Simulation summary

When PtC10N2H10Cl4 (C2/m, #12) is calculated with r2SCAN+rVV10, the average Bader charge of N is -1.36 e, the average Bader charge of H is 0.21 e, the average Bader charge of Pt is 0.58 e, the average Bader charge of C is 0.22 e and the average Bader charge of Cl is -0.55 e.
When Nd2OSeF2 (P63/m, #176) is calculated with r2SCAN meta-GGA, the average Bader charge of Nd is 2.19 e, the average Bader charge of O is -1.39 e, the average Bader charge of Se is -1.33 e and the average Bader charge of F is -0.83 e.
We ran r2SCAN meta-GGA on CoPt4Be (P4/mmm, #123) and found that its average interband ε₂ between 800 and 2500 nm is 47.
When SrCrCuAs2 (I-4m2) is calculated with r2SCAN meta-GGA, the elastic constant C11 is 118 GPa, the elastic constant C12 is 30.0 GPa, the elastic constant C13 is 46.8 GPa, the elastic constant C33 is 76.4 GPa, the elastic constant C44 is 21.8 GPa and the elastic constant C66 is 28.6 GPa.
We ran r2SCAN meta-GGA on Ta3Mn2Ru (P4/mmm, #123) and found that its Ru NQCC (absolute value) is 3.46 MHz and its highest nuclear quadrupole resonance frequency of ruthenium is 1.04 MHz.
We ran r2SCAN meta-GGA on Ru6AlSi5 (Immm, #71) (remark: metallic, and in good metals electrons carry most of the heat) and found that its bulk/shear modulus ratio is 2.31, its longitudinal sound velocity v_L is 7.06 km/s, its transverse sound velocity is 3.70 km/s, its v_m is 4.14 km/s, its T_Debye is 532 K and its theoretical minimum κ_L is 1.5 W/m·K.
We ran r2SCAN+U on Pb2PaMoO6 (C2/m, #12) and found that its largest local spin moment inside an integration sphere is 1.75 μ_B.
When PdGeRuO6 (P42nm, #102) is calculated with r2SCAN meta-GGA, the EFG tensor eigenvalue V_zz for Ge is -3.00 ×10²¹ V/m², the electric field gradient asymmetry η at the germanium nucleus is 0.70, the Ge NQCC (absolute value) is 14.2 MHz, the highest nuclear quadrupole resonance frequency of germanium is 2.27 MHz, the EFG tensor eigenvalue V_zz for Ru is 15.1 ×10²¹ V/m² and the electric field gradient asymmetry η at the ruthenium nucleus is 0.09.
When Mg5Rh6Ge (Immm, #71) is calculated with r2SCAN meta-GGA, the real part of the dielectric function at 633 nm is -4.8 and the imaginary part of the dielectric function at 633 nm is 16.
We ran r2SCAN meta-GGA on CaLaPt8B2 (P6/mmm, #191) and found that its wavelength of the reflectance dip is 480 nm and its reflectance R(λ_dip) is 52 %.
We ran r2SCAN+U on HfV2MoO6 (R3, #146) and found that its density-of-states mass of conduction electrons is 31 m_0, its CB effective density of states at 300 K is 4.4e+21 cm⁻³, its gap to the next-higher conduction band in the same spin channel is 1.21 eV, its effective mass (holes) is 26 m_0, its DOS effective mass m*_DOS (holes) is 23 m_0 and its effective density of states in the valence band at 300 K is 2.8e+21 cm⁻³.
We ran r2SCAN + SOC on Tl2Ag2GeTe4 (Fmm2) and found that its valence-band spin-splitting energy is 9 meV, its linear spin-splitting coefficient for holes is 0.20 eV Å and its magnitude of the conduction-band spin splitting is 15 meV.
We ran r2SCAN meta-GGA on BaCoSi2 (Pmmn, #59) and found that its wavelength of the reflectance dip is 440 nm and its reflectance R(λ_dip) is 34 %.
When CrCo3Ni4 (I4/mmm, #139) is calculated with r2SCAN meta-GGA, the Ni NQCC (absolute value) is 4.83 MHz and the highest nuclear quadrupole resonance frequency of nickel is 2.57 MHz.
When CaLa2Pd (Pnma) is calculated with r2SCAN meta-GGA, the formation energy per atom is -0.4 eV per atom.
When AcBeThN3 (P21/m, #11) is calculated with r2SCAN shifted to the HSE06 gap, the calculated E_onset − E_g is 0.72 eV, the E_onset (direct absorption, α = 10/μm) is 3.33 eV, the 589 nm absorption coefficient due to k-conserving transitions is 0.61 per μm and the maximum theoretical PV efficiency for a 0.5-micrometer-thick absorber (direct absorption only) is 13.9 %.